When Bi substituting for Te (next to 4 Cd) in MgCd2SeTe2 in #156 (1/8 substitution) is calculated with HSE (remark: doubtful: a missing or small moment may come from starting with too little spin, or none), the calculated width of the largest electronic gap close to EF is 0.913 eV, the calculated gap between the highest occupied and lowest unoccupied levels is 0.000 eV, the net spin magnetisation per cell is 0.000 Bohr magnetons and the maximum local spin moment is 0.000 Bohr magnetons. When a neutral Bi-on-Ba antisite (site 2 of 2) in Ba2BiSbO4Cl2 in #38 (30 atoms per supercell) is calculated with GGA-PBEsol (remark: doubtful: the moment doesn't fit the electron count, so bands are partly filled on this k-mesh), the calculated width of the largest electronic gap close to EF is 2.531 eV and the calculated gap between the highest occupied and lowest unoccupied levels is 0.000 eV. We ran HSE06@PBE on CdZnTe2 in R3m and found that its calculated width of the largest electronic gap close to EF is 1.434 eV and its calculated gap between the highest occupied and lowest unoccupied levels is 1.434 eV. In the lab, CdS (phase not stated) shows a band gap of 2.4 eV (bulk macrocrystals). We ran PW91 on rock salt cadmium monosulfide in #225 and found that its calculated width of the largest electronic gap close to EF is 0.216 eV and its calculated gap between the highest occupied and lowest unoccupied levels is 0.216 eV. When Zr3HfO8 in #38 is calculated with HSE, the calculated width of the largest electronic gap close to EF is 5.772 eV and the calculated gap between the highest occupied and lowest unoccupied levels is 5.772 eV. Measurements on Al0.5In0.5N (alloy, wurtzite, P63mc) find an optical gap of 2.56 eV (film, sputtered on sapphire, degenerate n-type 10^20-10^21 cm-3, Burstein-Moss shifted). When O substituting for N (site 1 of 4) in InAlN2 in Cm (25% O) is calculated with GGA-PBEsol, the calculated width of the largest electronic gap close to EF is 0.322 eV and the calculated gap between the highest occupied and lowest unoccupied levels is 0.000 eV. We ran HSE06@PBE on In3AlN4 in #6 and found that its calculated width of the largest electronic gap close to EF is 1.334 eV and its calculated gap between the highest occupied and lowest unoccupied levels is 1.334 eV. We ran LAK on Sb substituting for Ge (next to 2 Ge and 2 Si) in Ge5Si in #8 (doped at 1 in 25, biaxially strained by +1% in the (001) plane) and found that its calculated width of the largest electronic gap close to EF is 0.788 eV and its calculated gap between the highest occupied and lowest unoccupied levels is 0.000 eV.